{"formula": "Fe3PtPdNi3", "sg": "P4mm", "case": "Cu_Pd defect, 1 in 4", "xc": "PBEsol", "substitutional energy [eV]": 0.3}
{"formula": "Zr3Cu4Al2 (001) surface", "sg": "C2/m", "case": "14.1 Å film", "xc": "LDA", "density of states within about 0.2 eV of the Fermi energy [states/eV per atom]": 0.894}
{"formula": "BaMgGa", "sg": "P4/nmm", "case": "Ca_Mg defect, 1 in 8", "xc": "GAM", "substitutional energy [eV]": 0.3}
{"formula": "Mg3Y3AuCu2 (10-10) surface", "sg": "P-62m", "case": "19.2 Å film", "xc": "HSE12", "remark": "doubtful: it includes the strain energy of another functional's geometry", "surface formation energy [J m-2]": 1.3}
{"formula": "AgGa4Al3", "sg": "P-1", "case": "neutral V_Al defect (10-fold site), 32-atom cell, from the pure elements", "xc": "rVV10", "remark": "doubtful: it includes the strain energy of another functional's geometry", "defect formation enthalpy ΔHf [eV]": -0.2}
{"formula": "Sr3Ti2O6 (101) surface", "sg": "I4/mmm", "case": "7.6 Å film", "xc": "r2SCAN", "density of states within about 0.2 eV of the Fermi energy [states/eV per atom]": 0.577}
{"formula": "ZrW2MoN2 (110) surface", "sg": "P4mm", "case": "8.5 Å film", "xc": "HSE12+SOC", "remark": "doubtful: it includes the strain energy of another functional's geometry", "surface formation energy [J m-2]": 2.1}
{"formula": "HfGe3Si2N8", "sg": "R3m", "case": "neutral V_Si defect (6-fold site), 28-atom cell", "xc": "LDA", "computed widest DOS gap near the Fermi level EF [eV]": 1.751, "computed energy gap between occupied and unoccupied states [eV]": 0.000}